Calculated properties

Li$_{6}$GeWS$_{8}$ in P-42m, no. 111 by DFT (PBEsol) => formation energy per atom -0.87 eV/atom
AlTiIn$_{2}$SbAs$_{3}$ in Cm, no. 8 by MACE-MPA-0 (machine-learned potential) => compression modulus 39 GPa
NbTaLiNaO$_{6}$ in R3, no. 146, -0.75% isotropic strain within the (0001) plane by PET-OMat-S (machine-learned potential) => volume per atom 11.7 Å^3/atom
MoW$_{2}$Si$_{6}$ in C222, no. 21, under an applied pressure of 16 GPa by DFT (PBEsol) => volume per atom 12.5 Å^3/atom
Zn$_{5}$Mg$_{3}$SSe$_{7}$ in Pm, no. 6, +3% biaxial strain in (010), no Poisson relaxation by DFT (PBE) => calculated minimum direct energy gap 1.282 eV
HfNiGe in F-43m by DFT (PBE) => volume per atom 16.8 Å^3/atom
CuTa in P6$_{3}$/mmc, no. 194 by r2SCAN meta-GGA (remark: doubtful: it includes the strain energy of another functional's geometry) => formation energy per atom 0.60 eV/atom
SrSnMoO6 in P312, trigonal, on the lattice of CaSnMoO6 by DFT (PBEsol) => static relative permittivity 19.2
Hg$_{5}$S$_{4}$Te in I-4m2, no. 119, +1% isotropic strain within the (100) plane by MACE-MPA-0 (machine-learned potential) => volume per atom 29.3 Å^3/atom
SnSiO$_{4}$ in Ima2, no. 46 by DFT-LDA => volume per atom 23.3 Å^3/atom
Ag2NiF5 in C2/c by r2SCAN meta-GGA => total magnetic moment per atom 0.00 Bohr magnetons per atom
Al$_{2}$YLaO$_{6}$ in P4/mmm, no. 123 by DFT (PBEsol) (remark: without LO-TO splitting) => highest-frequency Γ mode without LO–TO splitting 802 1/cm